{"compound": "Al₈CoY₂", "space_group": "P4/mmm", "method": "DFT-PBEsol", "volume [Å³ per atom]": 17.8}
{"compound": "BAs", "space_group": "P6₃/mmc", "system": "uniaxially strained by +4.5% along [112̄0]", "method": "vdW-DF", "energy relative to the unstrained cell [meV/atom]": 31.30, "uniaxial stress, positive in tension [GPa]": 10.49}
{"compound": "TaNbN2", "space_group": "C2/m", "system": "+3% biaxial strain in the (001) plane, other dimensions held", "method": "DFT-PBE", "density of states within about 0.2 eV of the Fermi level [states/eV per atom]": 0.202, "energy relative to the unstrained cell [meV/atom]": 42.95, "mean in-plane stress, positive in tension [GPa]": 19.75}
{"compound": "Hf2GeSiO8", "space_group": "I-4", "method": "r2SCAN+rVV10", "calculated smallest direct gap [eV]": 5.374}
{"compound": "Mo₂FeCsO₈", "space_group": "P3̄m1", "method": "SCAN", "volume [Å³ per atom]": 18.6}
{"compound": "Sc₂Ge₂Se₅", "space_group": "P3̄m1", "method": "DFT (LDA)", "remark": "without LO-TO splitting", "highest zone-center phonon [cm⁻¹]": 287}
{"compound": "VSc₁₁As₄P₄", "space_group": "P4/m", "method": "DFT-PBE", "volume [Å³ per atom]": 19.5}
{"compound": "Sn₃SiO₈", "space_group": "Immm", "method": "MACE-MPA-0 (machine-learned potential)", "shear modulus (Hill average) [GPa]": 90.54, "Young's modulus (Hill average) [GPa]": 234.1, "Poisson's ratio (Hill average)": 0.293, "longitudinal speed of sound in a polycrystal [km/s]": 7.045, "transverse speed of sound in a polycrystal [km/s]": 3.812, "elastic Debye temperature [K]": 563.2}
{"compound": "NiCoFe", "space_group": "P2/m", "system": "uniaxially strained by +0.8% along [001]", "method": "EAM (force field)", "energy relative to the unstrained cell [meV/atom]": 0.566, "uniaxial stress, positive in tension [GPa]": 2.012}
{"compound": "Sn₄SSeTe₂", "space_group": "Pm", "system": "ε_biax = +0.8% in the (001) plane", "method": "MACE-MPA-0 (machine-learned potential)", "remark": "doubtful: it relaxed to a cell whose proportions differ from the given one's by over 8%", "volume [Å³ per atom]": 31.2}
{"compound": "Nb₂BiNaO₆", "space_group": "P4/mmm", "system": "at 10 GPa", "method": "DFT-r2SCAN", "density of states within about 0.2 eV of the Fermi level [states/eV per atom]": 0.369}
{"compound": "TiHfO₄", "space_group": "Cmmm", "method": "DFT-HSE06", "calculated smallest direct gap [eV]": 3.747}
{"compound": "AlGa₂LuS₆", "space_group": "R3", "system": "ε_biax = +1.5% in the (0001) plane", "method": "rev-vdW-DF2", "electron effective mass [electron masses]": 0.20}
{"compound": "Sn₃Cu", "space_group": "C2/m", "system": "at 6 GPa", "method": "PET-OMat-S (machine-learned potential)", "remark": "doubtful: it relaxed to a cell whose proportions differ from the given one's by over 8%", "volume [Å³ per atom]": 21.7}
{"compound": "W₂SeTe₃", "system": "two-dimensional (2D) nanosheet, biaxial strain ε_∥ = +0.75%", "method": "DFT-PBEsol", "mean distance to the nearest neighbour [Å]": 2.680, "height between the outermost atoms [Å]": 4.146, "shortest distance from Te to its first shell of neighbours [Å]": 2.692, "longest distance from Te to its first shell of neighbours [Å]": 2.793}
{"compound": "In₃N₂As", "space_group": "Imm2", "system": "ε_biax = +1% in the (001) plane", "method": "DFT-PBE", "density of states within about 0.2 eV of the Fermi level [states/eV per atom]": 0.079}